DFT (r2SCAN) gives YScCTe (No. 187) a colour CIELAB (L*) of 68, a colour CIELAB (a*) of -3, a colour CIELAB (b*) of 13 and a colour CIELAB (C*) of 13.

DFT (r2SCAN) predicts that Ti2ReZn (P4/mmm) has an absorption of a small sphere in water (400 to 700 nm) of 8.2 μm²/μm³ and an absorption of a small sphere in water (700 to 1350 nm) of 4.5 μm²/μm³.

DFT (r2SCAN) gives Cs2RaNb2O7 (No. 12) an electron density of states mass of 2.0 m_e, an effective density of conduction states at 300 K of 7.1e+19 per cm³, a distance to the next conduction band of 0.05 eV, a hole mass of 3.7 m_e, a hole density of states mass of 6.1 m_e and an effective density of valence states at 300 K of 3.8e+20 per cm³.

DFT (r2SCAN) predicts that Mo2Pd3Pt2 (C2/m) has a unscreened plasma energy of free electrons of 3.83 eV, a least unscreened plasma energy over polarisations of 3.69 eV, a plasmonic quality −ε1/ε2 at 633 nm of 0.17, a sunlight absorbed by an opaque piece of 31 %, a daylight through a 10 nm film of 11 % and a width of hyperbolic range of 0.00 eV.